{"formula": "the reaction Ni(dmap)2(g) + AlH3(N(CH3)3)(g) → NiAl(s) + 2 CH3N(CH3)CH2C(CH3)O(g) + N(CH3)3(g) + 5/2 H2(g)", "case": "dmap: 1-dimethylamino-2-propoxide", "xc": "optB88-vdW//rev-vdW-DF2", "remark": "this method missed its lab check, putting depositions too far uphill", "electronic contribution to the reaction energy [eV]": 0.04, "Gibbs free energy of reaction at 200 °C and 1 bar partial pressure of each gas [eV]": -3.09, "Gibbs free energy of reaction at 300 °C and 1 bar partial pressure of each gas [eV]": -3.66, "Gibbs free energy of reaction at 400 °C and 1 bar partial pressure of each gas [eV]": -4.24}